Calculated properties

Experiment gives unstrained SiC (3C, F-43m) a smallest direct gap of 6.0 eV (298 K). Calculations on wurtzite carborundum (biaxially strained by +1.5% in the (0001) plane) with LAK yield a calculated minimum vertical band gap of 4.719 eV.

With PBEsol, we obtain for monoclinic Si (elemental silicon) in No. 12 a minimum first-shell coordination distance d_min of Si of 2.316 Å and a longest Si bond length in the first coordination shell of 2.407 Å.

With PBE+D3(BJ), we obtain for In3GaTe2Se2 in P3m1 (-0.5% uniaxial strain along [1-100]) an energy relative to the unstrained structure of 0.172 meV/atom and a uniaxial stress (tension positive) of -0.277 GPa.

With PET-MAD-S 1.6 (machine-learned potential), we obtain for smithsonite (zinc(II) carbonate) (ε_[0001] = -2.4%, uniaxial) a minimum optical phonon frequency ω_min at the Γ point (imaginary modes negative) of 144.0 cm⁻¹.

With PBE+U, we obtain for rhombohedral Mg3IrFeO6 in No. 167 a net spin moment of 0.46 μB per atom.

Calculations on monoclinic In5GaAs6 in No. 6 with PET-OMAD-S (machine-learned potential) yield a bulk modulus B of 54 GPa.

Calculations on rhombohedral Zr4WC5 in No. 166 ((0001) plane strained biaxially by +2%, remaining dimensions unchanged) with LAK yield an average DOS within approximately ±0.2 eV of the Fermi level of 0.205 states/eV per atom.

With PET-OMat-S (machine-learned potential), we obtain for rhombohedral ordered Cd0.625Zn0.375S0.125Se0.875 in No. 160 a C44 of 16.40 GPa.

Calculations on ZrSi3O8 in C2/m with HSE06@PBE yield a calculated band gap Eg of 5.21 eV.

With LAK, we obtain for tetragonal NaAuSe in No. 129 (remark: doubtful: the cell isn't fully relaxed) a volume of 22.4 Å³/atom.

Calculations on a 2D sheet of ZrSSe with LDA yield a formation energy per atom of -1.48 eV atom⁻¹.

With PBEsol, we obtain for AlTaO4 in P-4m2 a formation energy per atom of -2.78 eV atom⁻¹.